Calculated properties

orthorhombic Hf$_{2}$B$_{3}$C (Imm2) | MACE-MPA-0 (machine-learned potential) | Voigt–Reuss–Hill shear modulus 191.4 GPa | VRH Young's modulus 453.3 GPa | max. Γ phonon freq. (computed cell) 694.1 cm-1 | Poisson's ratio (Voigt–Reuss–Hill average) 0.184 | aggregate compressional wave velocity V$_{P}$ 6.477 km/s | aggregate shear-wave velocity V$_{S}$ 4.030 km/s
rhombohedral Y$_{4}$Zn$_{3}$Ga (R$\bar{3}$m) | SevenNet-0 (machine-learned potential) | Voigt–Reuss–Hill shear modulus 19.84 GPa | VRH Young's modulus 53.83 GPa | elastic constant C$_{11}$ 89.47 GPa | elastic constant C$_{12}$ 49.69 GPa | elastic constant C$_{13}$ 48.60 GPa | elastic constant C$_{33}$ 89.90 GPa
hexagonal Ti$_{6}$CuTe$_{2}$ (P$\bar{6}$2m) | PET-MAD-S 1.6 (machine-learned potential) | Voigt–Reuss–Hill shear modulus 60.96 GPa | VRH Young's modulus 156.8 GPa | elastic constant C$_{11}$ 201.9 GPa | elastic constant C$_{12}$ 86.91 GPa | elastic constant C$_{13}$ 84.28 GPa | elastic constant C$_{33}$ 187.8 GPa
TaTe2Se2 (Pma2) | MACE-MPA-0 (machine-learned potential) | Voigt–Reuss–Hill shear modulus 24.42 GPa | VRH Young's modulus 59.55 GPa | max. Γ phonon freq. (computed cell) 190.3 cm-1 | formation energy referenced to the P4/mcc phases of TaTe$_{4}$ and TaSe$_{4}$ 13.06 meV per atom | Poisson's ratio (Voigt–Reuss–Hill average) 0.219 | aggregate compressional wave velocity V$_{P}$ 3.018 km/s
CaLaZnIn (F-43m) | PET-OMAD-S (machine-learned potential) | Voigt–Reuss–Hill shear modulus 20.03 GPa | VRH Young's modulus 52.44 GPa | elastic constant C$_{11}$ 58.93 GPa | elastic constant C$_{12}$ 39.24 GPa | elastic constant C$_{44}$ 32.11 GPa | Poisson's ratio (Voigt–Reuss–Hill average) 0.309
monoclinic Li$_{2}$MgZrS$_{4}$ (P2/m) | PET-MAD-S 1.6 (machine-learned potential) | Voigt–Reuss–Hill shear modulus 36.84 GPa | VRH Young's modulus 90.39 GPa | max. Γ phonon freq. (computed cell) 361.3 cm-1 | Poisson's ratio (Voigt–Reuss–Hill average) 0.227 | aggregate compressional wave velocity V$_{P}$ 5.907 km/s | aggregate shear-wave velocity V$_{S}$ 3.511 km/s
Zr4ZnIn (C2/m) | MACE-MPA-0 (machine-learned potential) | Voigt–Reuss–Hill shear modulus 39.25 GPa | VRH Young's modulus 104.7 GPa | Poisson's ratio (Voigt–Reuss–Hill average) 0.334 | aggregate compressional wave velocity V$_{P}$ 4.739 km/s | aggregate shear-wave velocity V$_{S}$ 2.367 km/s | Debye temperature derived from elastic moduli 284.2 K
trigonal Ir$_{5}$Co$_{9}$ (P3m1) | PET-OMat-S (machine-learned potential) | Voigt–Reuss–Hill shear modulus 112.4 GPa | VRH Young's modulus 283.0 GPa | elastic constant C$_{11}$ 382.2 GPa | elastic constant C$_{12}$ 120.7 GPa | elastic constant C$_{13}$ 103.5 GPa | elastic constant C$_{33}$ 344.0 GPa
V3InO6 (R3) | MACE-MPA-0 (machine-learned potential) | Voigt–Reuss–Hill shear modulus 57.74 GPa | VRH Young's modulus 157.0 GPa | max. Γ phonon freq. (computed cell) 661.1 cm-1 | formation energy referenced to the R$\bar{3}$c phases of In$_{2}$O$_{3}$ and V$_{2}$O$_{3}$ 15.88 meV per atom | Poisson's ratio (Voigt–Reuss–Hill average) 0.360 | aggregate compressional wave velocity V$_{P}$ 6.995 km/s
rhombohedral PbTa$_{2}$V$_{2}$O$_{11}$ (R$\bar{3}$m) | SevenNet-l3i5 (machine-learned potential) | Voigt–Reuss–Hill shear modulus 34.80 GPa | VRH Young's modulus 92.48 GPa | elastic constant C$_{11}$ 162.1 GPa | elastic constant C$_{12}$ 80.98 GPa | elastic constant C$_{13}$ 57.91 GPa | elastic constant C$_{33}$ 113.5 GPa
rhombohedral Ca$_{2}$SCl$_{2}$ (R$\bar{3}$m) | HSE06+D3(BJ) | Voigt–Reuss–Hill shear modulus 16.90 GPa | VRH Young's modulus 42.62 GPa | elastic constant C$_{11}$ 75.28 GPa | elastic constant C$_{12}$ 19.55 GPa | elastic constant C$_{13}$ 15.39 GPa | elastic constant C$_{33}$ 34.97 GPa
tetragonal K$_{4}$AgCl$_{5}$ (I4) | PET-MAD-S 1.6 (machine-learned potential) | Voigt–Reuss–Hill shear modulus 10.32 GPa | VRH Young's modulus 26.61 GPa | elastic constant C$_{11}$ 44.77 GPa | elastic constant C$_{12}$ 16.33 GPa | elastic constant C$_{13}$ 7.24 GPa | elastic constant C$_{33}$ 40.44 GPa
orthorhombic WMn$_{2}$Si (Cmmm) | r2SCAN meta-GGA | Voigt–Reuss–Hill shear modulus 162.9 GPa | VRH Young's modulus 412.0 GPa | Poisson's ratio (Voigt–Reuss–Hill average) 0.264 | aggregate compressional wave velocity V$_{P}$ 6.739 km/s | aggregate shear-wave velocity V$_{S}$ 3.815 km/s | Debye temperature derived from elastic moduli 552.8 K
monoclinic Y$_{4}$Os$_{2}$Ni$_{2}$SiGe$_{7}$ (Cm) | PET-OMat-S (machine-learned potential) | Voigt–Reuss–Hill shear modulus 26.50 GPa | VRH Young's modulus 72.90 GPa | max. Γ phonon freq. (computed cell) 354.3 cm-1 | formation energy referenced to the Amm2 phases of Y$_{2}$OsNiGe$_{4}$ and Y$_{2}$OsNiSi$_{4}$ -8.855 meV per atom | Poisson's ratio (Voigt–Reuss–Hill average) 0.376 | aggregate compressional wave velocity V$_{P}$ 4.160 km/s
monoclinic Ba$_{2}$SrAu$_{2}$Zn$_{2}$As$_{4}$ (C2/m) | PET-MAD-S 1.6+D3(BJ) (machine-learned potential) | Voigt–Reuss–Hill shear modulus 31.61 GPa | VRH Young's modulus 80.18 GPa | max. Γ phonon freq. (computed cell) 206.4 cm-1 | formation energy referenced to the P$\bar{3}$m1 phases of Ba$_{3}$Au$_{2}$Zn$_{2}$As$_{4}$ and Sr$_{3}$Au$_{2}$Zn$_{2}$As$_{4}$ 6.531 meV per atom | Poisson's ratio (Voigt–Reuss–Hill average) 0.268 | aggregate compressional wave velocity V$_{P}$ 3.735 km/s
triclinic Zn$_{7}$HgSe$_{2}$Te$_{4}$S$_{2}$ (P1) | Stillinger-Weber (force field) | Voigt–Reuss–Hill shear modulus 29.86 GPa | VRH Young's modulus 79.17 GPa | max. Γ phonon freq. (computed cell) 409.3 cm-1 | formation energy referenced to the Cm phases of Zn$_{4}$SeTe$_{2}$S and Hg$_{4}$SeTe$_{2}$S -1.120 meV per atom | Poisson's ratio (Voigt–Reuss–Hill average) 0.326 | aggregate compressional wave velocity V$_{P}$ 4.514 km/s
monoclinic Cu$_{4}$SiGeSe$_{6}$ (Cm) | MACE-MPA-0 (machine-learned potential) | Voigt–Reuss–Hill shear modulus 20.87 GPa | VRH Young's modulus 55.57 GPa | max. Γ phonon freq. (computed cell) 371.8 cm-1 | formation energy referenced to the Cmc21 phases of Cu$_{2}$SiSe$_{3}$ and Cu$_{2}$GeSe$_{3}$ -0.936 meV per atom | Poisson's ratio (Voigt–Reuss–Hill average) 0.331 | aggregate compressional wave velocity V$_{P}$ 3.968 km/s
hexagonal Mg$_{3}$RhCu$_{2}$In$_{3}$ (P$\bar{6}$2m) | MACE-MPA-0 (machine-learned potential) | Voigt–Reuss–Hill shear modulus 24.17 GPa | VRH Young's modulus 64.01 GPa | elastic constant C$_{11}$ 111.5 GPa | elastic constant C$_{12}$ 46.56 GPa | elastic constant C$_{13}$ 44.18 GPa | elastic constant C$_{33}$ 69.97 GPa
SrAuZn2Ge (Fmm2) | MACE-MPA-0 (machine-learned potential) | Voigt–Reuss–Hill shear modulus 24.73 GPa | VRH Young's modulus 65.58 GPa | elastic constant C$_{11}$ 94.29 GPa | elastic constant C$_{12}$ 32.03 GPa | elastic constant C$_{13}$ 55.67 GPa | elastic constant C$_{33}$ 96.04 GPa
monoclinic Ti$_{3}$Br$_{5}$Cl (Cm) | PET-OMat-S+D3(BJ) (machine-learned potential) | Voigt–Reuss–Hill shear modulus 21.50 GPa | VRH Young's modulus 53.58 GPa | max. Γ phonon freq. (computed cell) 336.2 cm-1 | formation energy referenced to the R3m phases of TiCl$_{2}$ and TiBr$_{2}$ 3.449 meV per atom | Poisson's ratio (Voigt–Reuss–Hill average) 0.246
LiCu3 (R-3m) | SevenNet-l3i5 (machine-learned potential) | Voigt–Reuss–Hill shear modulus 36.21 GPa | VRH Young's modulus 97.32 GPa | elastic constant C$_{11}$ 128.2 GPa | elastic constant C$_{12}$ 91.78 GPa | elastic constant C$_{44}$ 57.24 GPa | Poisson's ratio (Voigt–Reuss–Hill average) 0.344
monoclinic FrRbK$_{2}$Cl$_{4}$ (P2/m) | PET-MAD-S 1.6 (machine-learned potential) | Voigt–Reuss–Hill shear modulus 9.38 GPa | VRH Young's modulus 23.65 GPa | Poisson's ratio (Voigt–Reuss–Hill average) 0.261 | aggregate compressional wave velocity V$_{P}$ 3.091 km/s | aggregate shear-wave velocity V$_{S}$ 1.759 km/s | Debye temperature derived from elastic moduli 176.0 K
KBiSTe (R3m) | PET-OMAD-S (machine-learned potential) | Voigt–Reuss–Hill shear modulus 17.93 GPa | VRH Young's modulus 44.95 GPa | elastic constant C$_{11}$ 58.39 GPa | elastic constant C$_{12}$ 16.40 GPa | elastic constant C$_{13}$ 19.10 GPa | elastic constant C$_{33}$ 47.97 GPa
Hf3ZrPt4Ga2Bi2 (C2) | PET-OMAD-S (machine-learned potential) | Voigt–Reuss–Hill shear modulus 59.30 GPa | VRH Young's modulus 155.6 GPa | max. Γ phonon freq. (computed cell) 225.4 cm-1 | formation energy referenced to the I$\bar{4}$2d phases of Zr$_{2}$Pt$_{2}$GaBi and Hf$_{2}$Pt$_{2}$GaBi -0.436 meV per atom | Poisson's ratio (Voigt–Reuss–Hill average) 0.312 | aggregate compressional wave velocity V$_{P}$ 4.071 km/s